DFT results

Calculations on the band of the scissor of SiH2 bonded to I and O (one mode per cell) at the reacting site before the step O-SiH2I* + H2O → O-SiH2(OH)* + HI (earlier: SiH2I2 binds at O-H and loses I as HI) on (101) surface of α-cristobalite SiO2 with 4.9 Q³ silanols/nm² (1.6 nm² supercell) with DFT (PBEsol) (remark: not checked against measurements; rough, from few k-points) yield an integrated IR absorption intensity per cell, summed over both in-plane polarisations of 78 km/mol.

With optB88-vdW//r2SCAN+rVV10, we obtain for the reaction C6H13S* → C6H12 + SH* at a full inhibitor layer of hexanethiol (bound by HexSH → C6H13S* + ½ H2; 6.1 per nm²) on clean copper (111) surface (1.48 nm² surface unit cell) (remark: r2SCAN+rVV10 missed its lab check on layers' densities and losses) a reaction energy including product desorption of 1.92 eV.

Calculations on the band of the C-H stretch of CH3 bonded to C (the 3rd highest in wavenumber of 3 such; one mode per cell) at the reacting site after the step Hf(NEtMe)4 → Hf(NEtMe)3* + NEtMe* on bare β-Si3N4(0001) (1.5 nm² cell) with r2SCAN+rVV10 (remark: such values missed their lab check in r2SCAN+rVV10; the product may have lower forms) yield an ω_harm of 2906 cm-1, a band position with Morse anharmonic correction of 2777 cm-1 and a harmonic wavenumber after deuteration (H → D) of 2108 cm-1.

With r2SCAN ΔSCF on r2SCAN+rVV10 geometries, we obtain for a surface Mo atom (bonded to O and 10 Mo, and to C of the adsorbate; 1.2 Å below the adsorbate-free surface's top heavy atom) beside intact adsorbed 3-hexyne on Mo(110) surface with a 1/2 ML (2×1) oxygen overlayer in threefold sites (θ = 0.89 nm⁻²) (remark: its lab check passed, but had no case like this; a bond of the surface opens) a Mo 3d5/2 core-level binding energy (CLBE, Fermi-level reference, aligned to one measured peak) of 227.95 eV, a Mo 3d5/2 core-level shift with respect to the substrate line of 0.06 eV, a Mo 3d5/2 XPS shift due to initial-state effects, measured from the substrate's own peak of 0.04 eV and a Mo 3d5/2 final-state shift vs. the substrate line of 0.02 eV.

With r2SCAN+rVV10, we obtain for a C atom (bonded to H, N and C, and to W of the surface; one of 2 alike) of intact adsorbed pyrrole on adsorbate-free W(110) (θ = 0.88 nm⁻²) a carbon–hydrogen bond length of 1.08 angstrom, a carbon–nitrogen bond length of 1.47 angstrom, a bond length d(C-C) of 1.49 angstrom, an interatomic distance of the C-W bond (adsorbate to substrate) of 2.19 angstrom and a height along the surface normal, measured from the adsorbate-free slab's topmost heavy atom of 2.1 angstrom.

With PW6B95-D3(BJ)//ωB97X-D3(BJ), we obtain for the gas-phase reaction Si(CH3)2(N(CH3)2)2 + Si(NH2)4 → Si(CH3)2(NH2)(N(CH3)2) + Si(NH2)3(N(CH3)2) (second reactant: a molecular model of an amino group; surface modeled: silicon nitride) (remark: not checked against measurements) an enthalpy change from reactants to products at 298 K of 5.3 kJ/mol.

With PBEsol on HSE06 geometries, we obtain for Cu on Ti's site in anatase TiO2 (I41/amd) (charge 0, spin 3/2, about C2v symmetry, nucleus: O with 2 Ti at 1.90 to 1.94 Å and 1 Cu at 1.99 Å, 1.99 Å from the atom with the most spin, mean of 2 alike) (remark: a lower, rearranged state exists) an isotropic ¹⁷O hyperfine constant A_iso of -19.1 MHz, a ¹⁷O dipolar hyperfine coupling T (A∥ = a_iso + 2T) of -6.62 MHz, a ¹⁷O nuclear quadrupole coupling e²Qq/h of -3.84 MHz and a Voronoi spin population of the atom of 0.134 electrons.

With LDA on r2SCAN+rVV10 geometries, we obtain for Sc_Al–Sc_Al pair at the 180° (10-10) domain wall in wurtzite AlN ({10-10} inversion domain boundary, IDB* structure, charge state q = 0, defect at (0.333, 0.667, 0) and (0.333, -0.333, 0) in fractions of the nonpolar parent cell, defect coverage one per 93 Å²) (remark: not checked against measurements) a binding energy between defect and domain wall, Eb > 0 for attraction of 0.134 eV and an absolute domain-to-domain energy difference of the defect of 0.000 eV.

With ωB97M-V//ωB97X-D3(BJ), we obtain for gaseous Si2H6 (name: disilane) (remark: the ion is at best metastable) a Si 3p character of the excess-electron orbital in the relaxed anion of 52 %, a H 1s character of the excess-electron orbital in the relaxed anion of 21 %, a Si 3s character of the excess-electron orbital in the relaxed anion of 21 %, an excess-electron orbital weight outside the occupied free-atom shells (relaxed anion) of 5 % and a root-mean-square radius of the excess electron's orbital at the optimized anion geometry of 2.5 angstrom.

With CCSD(T)//ωB97X-D3(BJ), we obtain for dissociative electron attachment to gas-phase YCl3(PH3) producing YCl3⁻ and PH3 (remark: not checked against measurements) a thermochemical threshold Eth(0 K) of -0.70 eV.

With r2SCAN-D4/SMD//B3LYP-D4 with no outer waters, we obtain for the reaction of [Ge(OH)6]²⁻ with C3H4O4 in water to give [Ge(C3H2O4)(OH)4]²⁻ plus 2 H2O (ligand, in any protonation state: malonate) (remark: not checked against measurements, and ωB97M-V/SMD's mean absolute error on binding constants is 8.1 log units) a log K at 25 °C of 20.6.

Calculations on a ferroelectric o-phase (Pca21) Hf0.5Zr0.5O2 (001) layer between two grounded W (110) contacts (8 cation planes thick, ordered alloy, bcc W strained to fit the film, abrupt single-domain model, polarization counted from cubic fluorite, with Ti in place of all the outermost cations at its top interface, polarized away from the top interface, at the interface that the polarization points away from) with r2SCAN+rVV10 (remark: not checked against measurements; the film reconstructed here) yield an area-normalised count of contacts from film oxygen to electrode tungsten of 20.2 per nm², a smallest interatomic separation between film-side O and electrode-side W of 2.02 angstrom, an avg. contact length, film O to electrode W of 2.14 angstrom, an area-normalised count of contacts from film titanium to electrode tungsten of 21.5 per nm², a smallest interatomic separation between film-side Ti and electrode-side W of 2.84 angstrom and an avg. contact length, film Ti to electrode W of 3.28 angstrom.

Calculations on LiPtAl2 (#225) (r2SCAN-optimized geometry) with DFT (r2SCAN) yield a G/A (ballistic) across (001) of 0.682 ×10¹⁵ S/m², a G/A (ballistic) across (110) of 0.689 ×10¹⁵ S/m² and a G/A (ballistic) across (111) of 0.723 ×10¹⁵ S/m².

Calculations on the InP(110)-supported Ru_2 cluster (bare support) (most stable isomer identified, with any surface reaction) with r2SCAN+rVV10 (remark: may include a change of the surface itself; an atom lies within the surface; it reacts with the surface, and a lower structure may well be missing) yield a shortest Ru-Ru bond length in the cluster of 2.75 angstrom, a nearest-neighbor distance to a surface P atom of 2.15 angstrom, a cluster net charge from Bader analysis of -0.48 e, a Σm_Hirshfeld over the cluster atoms (spin only) of 0.0 μB and a metal–support adhesion energy of the whole cluster, with the free cluster held in its adsorbed shape (positive if bound) of 8.63 eV.

Calculations on an In atom (with a share of the trapped electrons; neighbours O at 2.11, 2.17, 2.21 and 2.54 Å; nearest metal Zn at 2.73 Å; 1.75 Å from the defect) at an O vacancy holding one H (charge -1; as H on metal; the missing O was bonded to 3 In and 1 Ga; nearest metals Zn at 1.4 Å, In at 1.8 Å, In at 2.3 Å, Ga at 3.0 Å and Ga at 3.5 Å) in low-density amorphous structure of InGaZnO4 at 5.53 grams per cubic centimetre with HSE06 on r2SCAN geometries (remark: such values missed their lab check, which had only other elements; a learned potential made the glass; metals trap two of the electrons, and in HSE06 such forms are almost never as stable as charge +1; includes a lasting rearrangement of the glass) yield a ¹¹⁵In NQCC (C_Q) of -306 MHz and a quadrupolar asymmetry parameter ηQ of 0.31.

With HSE06 ΔSCF, we obtain for a Zn atom (bonded to 4 O at 1.88 to 2.17 Å; at the interface) in a stack of a-HfO2 on a-InGaZnO4 (remark: atoms' shifts narrowly missed their lab check; one small model of the interface) a ΔEB(Zn 2p) referenced to the average line position inside the a-InGaZnO4 layer of -0.12 eV.

Calculations on aq. HO2⁻ oxidation of SiH2(OH)-Ge(GeH3)3 (Si-Ge bond, cluster model for SiGe) (with 3 extra water molecules treated explicitly, 1 mol L⁻¹ etchant, oxidation via a multistep mechanism) with r2SCAN-D4/SMD//B3LYP-D4 (remark: this method missed its lab check; the change with temperature is unreliable; ωB97M-V's barriers for Ge and SiGe are far above those from measured etch rates) yield a log10(k_Eyring/s⁻¹) per bond at 80 °C with 1 mol/L etchant of 8.0.

With rev-vdW-DF2//r2SCAN+rVV10, we obtain for the etch step (*Ge)2(*GeH)GeH + H2O(g) → (*Ge)(*GeH)GeH(OH) + *GeH (H2O breaking the Ge-Ge back bond) on dimer-reconstructed Ge(100)-(2×1) surface with each dimer atom capped by one H (surface unit cell of 1.28 nm²) (remark: r2SCAN+rVV10 missed its lab check on barriers) an intrinsic activation energy (relative to the adsorbed reactant) of 1.59 eV, an ETS − E_separated reactants of 1.38 eV, an Eb,rev of 0.63 eV and an overall barrier (largest rise from any state to a later one) of 1.59 eV.

With DFT (r2SCAN), we obtain for N on O's site with added H near the interface of amorphous Al2O3 on bixbyite In2O3(001) (0.1 Å into the bixbyite In2O3 from interface 1) (remark: one site in one model; a metastable level in HSE06; the passivant doesn't stay bonded at the defect; includes a wider rearrangement of the stack; the same calculation in HSE06 missed its lab check) an EV-referenced ε(+4/+3) of bixbyite In2O3 of 0.38 eV, an EV-referenced ε(+3/+2) of bixbyite In2O3 of 0.65 eV and an EV-referenced ε(+2/+1) of bixbyite In2O3 of 0.47 eV.

With CCSD(T)//ωB97X-D3(BJ), we obtain for gaseous Te(SiMe3)2 (name: bis(trimethylsilyl)tellurium) (remark: not checked against measurements) a VIE of 7.77 eV and an IP_ad of 7.43 eV.

Calculations on w-ZnO:Ca with Ca at 8.33% of cation sites ((0001) layer biaxially strained by -3%, one Zn44Ca4O48 quasirandom cell, no configurational averaging) with r2SCAN+rVV10 yield a mean BEC of Zn perpendicular to c of 2.03 e, a mean c-axis Born effective charge of Zn of 2.15 e, a mean BEC of Ca perpendicular to c of 2.32 e, a mean c-axis Born effective charge of Ca of 2.33 e, a mean BEC of O perpendicular to c of -2.05 e and a mean c-axis Born effective charge of O of -2.17 e.

With PBE0-D3(BJ)//ωB97X-D3(BJ), we obtain for the reaction CBrI3(g) + e⁻ → CI3⁻(g) + Br(g) (remark: not checked against measurements) a thermochemical threshold Eth(0 K) of -0.23 eV.

Calculations on an In atom (neighbours O at 2.03, 2.13, 2.17, 2.22 and 2.35 Å; nearest metal Zn at 2.85 Å; 4.92 Å from the defect) at an O vacancy (charge +1; the missing O was bonded to 2 In and 2 Zn; nearest metals In at 2.0 Å, Zn at 2.1 Å, In at 2.2 Å, Zn at 2.9 Å and Zn at 3.5 Å) in amorphous In-Zn oxide (In:Zn = 1:2) with DFT (r2SCAN) (remark: not checked against measurements; a learned potential made the glass; it may ionize in a larger cell; this method's Ga and In couplings were 30 to 70% too small in two measured radicals; the isotropic part lacks core polarization; this form is never the stable one in HSE06) yield a ¹¹⁵In isotropic hyperfine coupling constant of 114 MHz, a ¹¹⁵In A-tensor principal value (smallest by absolute value) of 112 MHz, an intermediate-magnitude principal value of the ¹¹⁵In hyperfine tensor of 112 MHz and a ¹¹⁵In hyperfine interaction along the principal axis of strongest coupling of 117 MHz.

Calculations on the reaction Ga(CH3)3(g) + H* → Ga(CH3)2* + CH4(g) (exchange with a surface group; the molecule's C atom bonds to the surface group's H atom, and the rest of the molecule stays on the surface) at a surface Al atom on H-covered AlN(0001) (H on three top atoms in four, 1.00 nm² cell) with rev-vdW-DF2//r2SCAN+rVV10 (remark: not checked against measurements; other bonds change too; the product isn't quite the equation's) yield an energy change on going from the separated reactants to the separated products of 0.01 eV, a reaction energy to the adsorbed product state, referenced to the separated reactants, before desorption of -0.12 eV and a product desorption energy of 0.13 eV.